* AlPtW6 in Pm-3: PBEsol polycrystalline Poisson's ratio ν (Hill average) 0.286, longitudinal sound speed in the polycrystalline material 5.259 km/s, polycrystalline transverse sound velocity 2.881 km/s, Debye temperature from elastic constants 384.8 K
* MgRh2Si in Fm-3m: vdW-DF-C09 volume per atom 13 Å^3/atom
* HfMgN2 in R-3m, at p = 2.5 GPa: SevenNet-l3i5 (machine-learned potential) volume per atom 11 Å^3/atom
* GaAuCuBO4 in I-4: r2SCAN+D4 volume per atom 10 Å^3/atom
* YZrCu2Al2 in P-6m2, on the lattice of YZrCu2Ga2: HSE06 (remark: without LO-TO splitting) highest phonon wavenumber at q = 0 (without LO–TO splitting) 332 1/cm
* Au2Ni3Y in P6/mmm: MACE-MPA-0 (machine-learned potential) (remark: without LO-TO splitting) highest phonon wavenumber at q = 0 (without LO–TO splitting) 233 1/cm
* ZrHfY4N6 in C2/m: HSE06 volume per atom 13 Å^3/atom
* InWZr2 in P4/mmm: LDA (VWN) electronic DOS in a window of about ±0.2 eV centered on the Fermi energy 0.595 states/eV per atom, ⟨vF⟩ 4.085 10⁵ m/s
* HfZr2PtS8 in C2/m: HSE06 calculated minimum vertical band gap 1.515 eV, directionally averaged hole effective mass (harmonic mean) 0.632 m0
* Zr2Ir in I4/mmm: optPBE-vdW electronic DOS in a window of about ±0.2 eV centered on the Fermi energy 0.732 states/eV per atom, ⟨vF⟩ 3.866 10⁵ m/s
* scheelite-type BaWO4 in I41/a, at 3 GPa: HSE03+SOC calculated minimum vertical band gap 6.080 eV
* Zn3Rh2Ni in P4/mmm: SevenNet-0 (machine-learned potential) VRH shear modulus G 56.11 GPa, Young's modulus (Voigt–Reuss–Hill average) 152.2 GPa, elastic stiffness coefficient c11 229.7 GPa, elastic stiffness coefficient c12 156.6 GPa, elastic stiffness coefficient c13 154.9 GPa, elastic stiffness coefficient c33 201.4 GPa
* ordered In0.75Ga0.25S in Cmcm: HSE06 volume per atom 27 Å^3/atom
* Cr2SiMoC4 in P3m1: r2SCAN ΔEf 0.3 eV atom⁻¹
* fluorite-type SrCl2, biaxially strained by +2.4% in the (111) plane: HSE03 calculated E_gap 6.3 eV; vs experimental value: unstrained SrCl2 (Fm-3m): band gap = 7.5 eV
* Ga3In3N4As2 in P3m1: SCAN (remark: doubtful: it includes the strain energy of another functional's geometry) ΔEf -0.1 eV atom⁻¹
* Zn6SeSTe4 in I222, -2.4% biaxial strain in the (010) plane: PBEsol (remark: without LO-TO splitting) highest phonon wavenumber at q = 0 (without LO–TO splitting) 288 1/cm
* SnOsVLi in F-43m: PBE0 calculated minimum vertical band gap 2.033 eV
* BaLaAuGa in F-43m: MS-PBEl ΔEf -0.5 eV atom⁻¹
* PtMn2Mo in P4/mmm, keeping the CrMn2Pt lattice: PBEsol electronic DOS in a window of about ±0.2 eV centered on the Fermi energy 0.771 states/eV per atom, ⟨vF⟩ 4.120 10⁵ m/s, spin polarization near the Fermi level -19.63 %, maximum spin magnetic moment on a single atom 1.003 μ_B
* ZnCdMg2Te4 in P-4m2, at p = 6 GPa: PBEsol (remark: doubtful: two programs disagree under PBEsol) Δn (ne − no) -0.037
* Sn3Se4Te2 in C2/m: rVV10 incompressibility 26 GPa
* rhombohedral AlLaO3 in R-3c, biaxially strained by +1.6% in the (10-10) plane: HSE06+BSE refractive index at 589 nm including excitonic effects 2.157; vs experimental value: unstrained AlLaO3 (R-3c): refractive index = 2 (single crystal, at 611 nm)
* PdLaGeN in P4/nmm: HSE06 electronic DOS in a window of about ±0.2 eV centered on the Fermi energy 0.312 states/eV per atom
* ordered Ba0.5Sr0.5O2 in Cmmm, biaxially strained by -1% in the (100) plane: LDA wavenumber of the lowest-lying optical phonon at the Brillouin zone centre (negative if imaginary) -135.4 1/cm, relative permittivity εr (electronic contribution, averaged over directions) 3.601, direction-averaged n(0) 1.897
* CoMgO2 in P4/mmm: LDA (remark: not the ground state; doubtful) volume per atom 9 Å^3/atom
* NiZnScY in F-43m: SevenNet-l3i5 (machine-learned potential) ΔEf -0.3 eV atom⁻¹
* rock-salt ZrC in Fm-3m, +3% biaxial strain in the (110) plane, other dimensions held: LDA+SOC electronic DOS in a window of about ±0.2 eV centered on the Fermi energy 0.160 states/eV per atom, ⟨vF⟩ 5.291 10⁵ m/s
* In4ZnCdO8 in R3m: Hartree-Fock volume per atom 13 Å^3/atom
* Al3Ga3TeSe2S3 in P31m, biaxially strained by +1% in the (0001) plane: HSE06+D3(BJ) calculated E_gap 1.8 eV
* Zn2TiMg in Fm-3m: TPSS ΔEf -0.1 eV atom⁻¹
* GaInSe2I2 in Cm, biaxially strained by -0.75% in the (010) plane: HSE06+D3(BJ) wavenumber of the lowest-lying optical phonon at the Brillouin zone centre (negative if imaginary) 32.67 1/cm